First-principles data

Task: estimate the r2SCAN result for an O atom (bonded to 1 In and 2 Ga; 2.73 Å from the defect) at an O vacancy (charge +2; the missing O was bonded to 2 In and 1 Zn; nearest metals In at 2.2 Å, Zn at 2.5 Å, Ga at 2.9 Å, In at 3.4 Å and Zn at 3.5 Å) in a-InGaZnO4 model prepared by cooling at 3 K/ps (remark: such values missed their lab check; a learned potential made the glass).
Answer: NQCC C_Q for ¹⁷O 5.60 MHz and asymmetry parameter of the nuclear quadrupole interaction 0.27

Q: What does HSE06 on r²SCAN geometries give for an O atom (bonded to 3 In and 1 Zn at 2.03 to 2.27 Å) in a-In–Ga–Zn–O with cation ratio In:Ga:Zn = 2:1:1 (pristine, quenched model 6) (remark: such values missed their lab check; a learned potential made the glass)?
A: The NQCC C_Q for ¹⁷O is -3.56 MHz.

Q: What does LAK on r²SCAN geometries give for an O atom (bonded to 3 Ga; 3.80 Å from the defect) at interstitial H (charge +1; as a hydroxyl; nearest metals Ga at 2.4 Å, Ga at 2.6 Å, In at 2.7 Å, Ga at 2.9 Å and Ga at 3.6 Å) in amorphous indium-gallium oxide (1:5 In:Ga) (remark: such values missed their lab check; a learned potential made the glass)?
A: The NQCC C_Q for ¹⁷O is 4.56 MHz.

Q: What does LAK on r²SCAN geometries give for an O atom (bonded to 1 Ga and 3 Zn at 1.84 to 2.11 Å) in amorphous In-Ga-Zn oxide (In:Ga:Zn = 1:3:6) (defect-free, quenched sample 4) (remark: such values missed their lab check; a learned potential made the glass)?
A: The NQCC C_Q for ¹⁷O is -3.20 MHz.